Calculations on the AbBcBbA BcCaCcB to AbBcBbA CaAbAaC sliding transition of a parallel WSi2N4 bilayer (under a vertical pressure of 4 GPa, sites lettered from the bottom, anions in capitals) with optB86b-vdW (remark: the same calculation in r2SCAN+rVV10 missed its lab check) yield a width of a shear domain wall (Frenkel-Kontorova model) of 5.01 nm.